Simulation summary

According to DFT (r2SCAN), Lu3O4 (P-1, #2) has a formation energy from the elements of -3.6 eV/atom.

At the DFT (r2SCAN) level, Ge2O5W (P21, #4) shows an average volume per atom of 12 Å³ per atom.

At the DFT (r2SCAN) level, Pt2O3 (Cccm) shows a formation energy from the elements of -0.5 eV/atom.

According to PBEsol+DMFT at 600 K, paramagnetic, Fe2O3 (C2/m, #12) (double counting: following, bands: pbesol, kelvin: 600) has a computed energy gap of the paramagnetic state from dynamical mean-field theory of 3.8 eV, a largest long-lived local moment along one axis in paramagnetic DMFT of 4.72 Bohr magnetons and a largest instantaneous local magnetic moment along one axis from DMFT of 4.75 Bohr magnetons. In the lab, Fe2O3 (α) shows a band gap of 2.1 eV (approximate, n-type).

According to r2SCAN+rVV10, CoS2 (Pa-3) has a mass density of 4.90 g/cm3, a decomposition energy (negative if stable) of -39 meV/atom, an atomization energy per atom of 4.22 eV/atom and a DOS(E_F) of 0.32 per eV per atom. Measurements on it find a density of 4.732 g/cm³.

At the DFT (r2SCAN) level, CuO6S2Sr (P21, #4) shows an average volume per atom of 14 Å³ per atom.

According to hybrid DFT (HSE06), AlO6SrTiY (P21, #4) has a computed smallest direct band-gap energy E_g,dir of 3.60 eV and a computed E_gap with SO coupling of 3.60 eV.

According to DFT (r2SCAN), Al2Mo2O7 (P-1) has a bulk modulus B_0 of 221 GPa.

According to DFT (r2SCAN), AlGaPd (F-43m, #216) has a mass density of 6.57 g/cm3, a decomposition energy (negative if stable) of 77 meV/atom, an atomization energy per atom of 4.05 eV/atom and a DOS(E_F) of 0.35 per eV per atom.

At the HSE06 fit to orders level, CaCu3O12SnTc3 (R-3, #148) (transition: Curie) shows a Curie–Weiss temperature Θ_CW from a spin-model fit to HSE06 energies of magnetic orders of -569 K.

At the r2SCAN+U level, F3Fe (Pmmn, #59) shows a mass density of 3.69 g/cm3 and a decomposition energy (negative if stable) of 154 meV/atom. Measurements on F3Fe (R-3c) find a density of 3.5 g/cm³.

According to r2SCAN+rVV10, the (011) surface of CoBr2 (Pnnm) has a γ_surf of 0.3 J m⁻².

At the r2SCAN+U level, Fe3MoO6 (Cm) shows a magnetic moment per atom of 0.2 Bohr magnetons per atom.

At the DFT (r2SCAN) level, Cu3Co6Se8 (P-4m2) shows a magnetic moment per atom of 0.0 Bohr magnetons per atom.

According to DFT (r2SCAN), Co2LiV (Fm-3m, #225) has a bulk modulus B_0 of 129 GPa.

At the DFT (r2SCAN) level, Cu3GdO3 (Im-3, #204) shows a mass density of 6.89 g/cm3, a decomposition energy (negative if stable) of 72 meV/atom and an atomization energy per atom of 5.05 eV/atom.